{"compound": "MoVP₂", "space_group": "P3̄m1, trigonal", "method": "vdW-DF3-opt1", "density of states N(E) averaged over approximately EF ± 0.2 eV [states/eV per atom]": 0.468, "Fermi velocity averaged over the Fermi surface [10⁵ m/s]": 3.717}
{"compound": "Y3Ir2NiAl3", "space_group": "P31m", "system": "neutral Ir vacancy, 27-atom cell", "method": "HISS", "density of states N(E) averaged over approximately EF ± 0.4 eV [states/eV per atom]": 0.487}
{"compound": "CrRbF₆", "space_group": "R3̄, rhombohedral", "system": "(112̄0)-oriented surface, d_slab = 3.8 Å", "method": "rMS-RPBEl", "ionisation energy [eV]": 7.5}
{"compound": "CoTeI", "space_group": "P2₁/m, monoclinic", "system": "freestanding sheet, layer number N = 1", "method": "HSE06+BSE", "EB of the lowest-lying direct exciton [eV]": 0.549, "EX (lowest bright state) [eV]": 1.092}
{"compound": "stishovite (SiO₂)", "system": "neutral vacancy on the oxygen sublattice, 24-atom cell, O-rich growth conditions", "method": "r²SCAN+D3(BJ)", "remark": "doubtful: it includes the strain energy of another functional's geometry", "E_form [eV]": 7.1}
{"compound": "CdPb₃S₄", "space_group": "Imm2, orthorhombic", "system": "(100)-oriented surface, d_slab = 10.1 Å", "method": "DFT-r2SCAN", "E_surf [J/m^2]": 0.5}
{"compound": "L12-ordered Cu₃Ag", "system": "(111)-oriented surface, d_slab = 8.6 Å", "method": "DFT-r2SCAN", "avg. NN distance rNN [Å]": 2.569, "film thickness (nucleus to nucleus) [Å]": 6.671, "shortest interatomic contact [Å]": 2.548}
{"compound": "AlZnV₄C₂", "space_group": "P6̄m2, hexagonal", "system": "(112̄0)-oriented surface, d_slab = 5.8 Å", "method": "r²SCAN+D3(BJ)", "WF [eV]": 3.7}
{"compound": "InHgTlCl₆", "space_group": "P312, trigonal", "method": "DFT-PBEsol", "ε(0)": 11}
{"compound": "CsTl4I5", "space_group": "Immm", "system": "(100) surface, 9.9 Å film", "method": "GAM", "calculated bandgap energy [eV]": 2.7}
{"compound": "FeRu2Sn3", "space_group": "Imma", "method": "DFT-PBEsol", "E_form [eV per atom]": -0.1}
{"compound": "Ba2SrS3", "space_group": "Immm", "system": "(100) surface, 11.0 Å film", "method": "vdW-DF3-opt2", "ionisation energy [eV]": 4.0}
{"compound": "ScKS₂", "space_group": "R3̄m, rhombohedral", "system": "substitutional nitrogen impurity at the sulfur site, 3.12% N-doped", "method": "DFT-HSE06", "calculated largest eigenvalue gap in the neighborhood of the Fermi level [eV]": 2.770, "calculated HOMO-LUMO gap [eV]": 0.000}
{"compound": "Zn₂AgZr", "space_group": "Fm3̄m, cubic", "system": "(110)-oriented surface, d_slab = 4.5 Å", "method": "r²SCAN+SOC", "calculated bandgap energy [eV]": 0.0}
{"compound": "RhMg₂", "space_group": "P6̄2m, hexagonal", "system": "(101̄0)-oriented surface, d_slab = 19.4 Å", "method": "rev-vdW-DF2", "WF [eV]": 3.9}
{"compound": "Pd₆Ba₂GeAs", "space_group": "R3̄m, rhombohedral", "system": "neutral interstitial boron, 30 atoms per supercell", "method": "DFT-r2SCAN", "density of states N(E) averaged over approximately EF ± 0.4 eV [states/eV per atom]": 0.355}